DFT results

Er3Ni6Sn5 (No. 71), (031) face, non-spin-polarized by r2SCAN → work function 3.9 eV
Ba2FeUO6 (No. 225) by r2SCAN+U → largest atomic moment 4.01 μB, magnetisation 0.48 T, lead of parallel spins over the best other order 20 meV per magnetic atom